DFT results

* 1L BiOCl/Ag (110): r²SCAN+rVV10 vacuum level with the sheet relative to that without it 0.089 eV
* 1L MoTe2/Ag (110): r²SCAN+rVV10 vacuum level with the sheet relative to that without it -0.077 eV
* 1L MoTe2/1T-TaSe2: r²SCAN+rVV10 vacuum level with the sheet relative to that without it -0.194 eV
* 1L InSe/Ru (0001): r²SCAN+rVV10 vacuum level with the sheet relative to that without it -0.593 eV
* monolayer Bi2Se3 on 1T-TaS2: r²SCAN+rVV10 vacuum level with the sheet relative to that without it -0.084 eV
* 1L ZrSe3/Tl (0001): r²SCAN+rVV10 (remark: the sheet didn't stay whole) vacuum level with the sheet relative to that without it 1.482 eV
* 1L MoSSe (S side down)/Rh (110): r²SCAN+rVV10 vacuum level with the sheet relative to that without it -0.328 eV
* 1L BiOI/Ga (010): r²SCAN+rVV10 vacuum level with the sheet relative to that without it -0.038 eV
* 1L GaTe/Al (110): r²SCAN+rVV10 vacuum level with the sheet relative to that without it 0.036 eV
* 1L α-In2Se3 (octahedral In down)/Al (111): r²SCAN+rVV10 vacuum level with the sheet relative to that without it -0.177 eV
* 1L GaSe/Rh (110): r²SCAN+rVV10 vacuum level with the sheet relative to that without it -0.284 eV
* 1L PdSe2/RhTe2: r²SCAN+rVV10 vacuum level with the sheet relative to that without it -0.074 eV
* 1L WSe2/Mg (10-10): r²SCAN+rVV10 vacuum level with the sheet relative to that without it 0.379 eV
* 1L ZrS2/Pt (110): r²SCAN+rVV10 (remark: the sheet didn't stay whole) vacuum level with the sheet relative to that without it -0.005 eV